Simulation summary

formula & space group & system & method & remark & calculated smallest direct gap [eV] & measured \\
\hline
rutile TiO₂ & P4₂/mnm & -3% biaxial strain in the (001) plane & GW (G0W0 from PBE) & - & 3.307 & unstrained TiO2 (rutile, P42/mnm): smallest direct gap = 3.2 eV \\
orthorhombic BiVO₄ & Cmmm & - & MS2 & doubtful: the gap is so narrow that the bands may be crossed or inverted & 0.096 & - \\